Computed values

SmScSi (I4/mmm), (001) surface, 7.8 Å film | HSE12s | density of states within about 0.2 eV of the Fermi level 0.171 states/eV per atom | spin polarisation near the Fermi level 17.49 % | largest spin moment on one atom 5.926 μB
S₅Te₃W₄ (Pm) | r2SCAN+rVV10 (remark: doubtful: it includes the strain energy of another functional's geometry) | energy of formation -0.6 eV/atom
TiIr₂In intermetallic (P4/mmm), neutral point defect Ti_Ir, supercell size: 32 atoms, reference: pure elements | SevenNet-l3i5 (machine-learned potential) | defect formation energy 0.9 eV
gold gallium telluride (AuGa₅Te₈) (P-42m), neutral point defect V_Te (next to 3 Ga), 28 atoms per supercell | PBEsol | computed gap between filled and empty levels 0.000 eV
In2GaAl5N8 (Cm), neutral Ga-on-In antisite (site 1 of 2), 32-atom cell, from the pure elements | PET-OMat-S+D3(BJ) (machine-learned potential) | defect formation energy -1.5 eV
Mn2CoAl (P4mm) | PBEsol (remark: doubtful) | energy of formation -0.3 eV/atom
YRu4P2 (P42/mnm), (001) surface, 9.4 Å film | PET-MAD-S 1.6 (machine-learned potential) | surface energy 2.3 J/m2
Co₂Pt₂NiAl intermetallic (P4mm), (110) facet, slab thickness = 7.6 Å | HSE03 | density of states within about 0.2 eV of the Fermi level 0.374 states/eV per atom | largest spin moment on one atom 2.491 μB
CaZrSiGeO7 (P1) | PBEsol | elastic Debye temperature 537.2 K
Fe₂Co₃Pt intermetallic (P-3m1), neutral point defect Fe_Co (11-fold site), 36 atoms per supercell | PBEsol | density of states within about 0.4 eV of the Fermi level 0.977 states/eV per atom | spin polarisation near the Fermi level -32.04 % | net spin moment of the cell 64.19 μB | largest spin moment on one atom 2.696 μB
Br₂LuS₂Sc (Pmm2), 2D slab, N = 2 layers | HSE06+D3(BJ) | mean electron mass 1.27 m_e
Ta₃W₃Mo₂ intermetallic (Amm2), neutral point defect Mo_Ta (next to 2 Mo, 2 Ta and 4 W), 32 atoms per supercell | BEEF-vdW | density of states within about 0.4 eV of the Fermi level 0.540 states/eV per atom
SSe₃Zn₄ (P3m1), (11-20) facet, slab thickness = 9.8 Å | r²SCAN | surface energy 0.4 J/m2
Sb₃Sc₃TeY (Amm2) | PBEsol | computed band gap 0.0 eV
W4MoC5 (P-6m2) | HSE06 | elastic constant C33 1047 GPa | elastic constant C44 333.3 GPa | Poisson's ratio (Hill average) 0.205
NiCu intermetallic (P6₃/mmc), neutral point defect Cu_Ni, 36 atoms per supercell | r2SCAN+rVV10 (remark: doubtful) | density of states within about 0.4 eV of the Fermi level 0.938 states/eV per atom | net spin moment of the cell 4.973 μB